Computed values

Crystal & Symmetry & Case & Theory & Remark & Result \\
\hline
BaSrBiCl & P4/mmm & - & PBEsol & - & formation energy -1.52 eV per atom \\
Pd$_{5}$Co$_{3}$Ni$_{2}$ & #65 & fixed Fe$_{5}$Co$_{3}$Ni$_{2}$ cell & revPBE & - & density of states at the Fermi level 1.245 states/eV per atom; spin polarisation near the Fermi level -74.01 %; largest spin moment on one atom 1.926 μB \\
Ga5InN6 & P3m1 & +1% biaxial strain in the (0001) plane, other dimensions held & PBEsol & - & theoretical smallest direct gap 0.757 eV \\
Al$_{6}$P$_{3}$AsSb$_{2}$ & #6 & - & PBEsol & - & formation energy -0.34 eV per atom \\
VNCl & #65 & external pressure of 6 GPa & r²SCAN+D3(BJ)-ATM & - & net magnetic moment 0.21 μB per atom \\
Ni$_{3}$PtSi$_{4}$ & #6 & strained +6.75% in shear between [100] and [010] & LDA & - & density of states within about 0.2 eV of the Fermi level 0.309 states/eV per atom \\
KLaTi$_{2}$O$_{6}$ & #121 & uniaxial [001] strain of +1% & PBEsol & - & lattice constant a 5.450 Å; lattice constant c 7.930 Å; density 5.213 g/cm³; mean distance to the nearest neighbour 2.082 Å; shortest distance from O to its first shell of neighbours 1.952 Å; longest distance from O to its first shell of neighbours 1.982 Å \\
Sr$_{3}$CaFe$_{4}$O$_{8}$ & #47 & - & r²SCAN & - & net magnetic moment 0.00 μB per atom \\
wurtzite magnesium telluride & - & under biaxial strain of +4.5% in the (10-10) plane & PBEsol & - & energy relative to the unstrained cell 21.05 meV/atom; mean in-plane stress, positive in tension 2.256 GPa \\
Cu$_{2}$InGaO$_{4}$ & #164 & - & PBE & - & shear modulus (Hill average) 41.74 GPa; Young's modulus (Hill average) 113.1 GPa; elastic constant C11 170.6 GPa; elastic constant C12 78.71 GPa; elastic constant C13 95.55 GPa \\
indium monosulfide & #62 & - & PBEsol & doubtful & density of states at the Fermi level 0.173 states/eV per atom \\
Co2PF & R-3m & at 2 GPa & PBEsol & - & density of states within about 0.2 eV of the Fermi level 0.675 states/eV per atom; mean Fermi velocity 2.769 10⁵ m/s \\